Ba3AlSb3 (Cmce); HSE06 with spin-orbit coupling where it matters, over all directions; me*: 0.58 mₑ
ordered TlI0.5Cl0.5 (I-4m2), carriers: electrons; HSE06 with spin-orbit coupling where it matters, over all directions; me*: 0.37 mₑ
ordered GaSb0.25As0.75 (P-43m); HSE06 with spin-orbit coupling where it matters, over all directions; me*: 0.07 mₑ
strontium iodide (P42/mnm); r2SCAN, without spin-orbit coupling, over all directions; me*: 0.66 mₑ